First-principles data

FeNi5Ge3 in Pnma
functional: r2SCAN meta-GGA
formation enthalpy: -0.17 eV atom⁻¹

pyrochlore Gd2Mn2O7
functional: harmonic phonons (r2SCAN+U, with PBEsol+U's Born charges)
softest zone-centre optic mode frequency (r²SCAN+U, negative when imaginary): 49 cm^-1
highest Γ-point phonon frequency without LO-TO splitting (r2SCAN+U): 673 cm^-1
wavenumber of the softest cell-doubling mode from r²SCAN+U (negative when imaginary): 51 cm^-1
largest imaginary phonon frequency (r2SCAN+U, reported as negative, 0 if none): 0 cm^-1
maximum phonon frequency (r2SCAN+U): 702 cm^-1
average vibrational frequency from r2SCAN with a Hubbard U correction: 364 cm^-1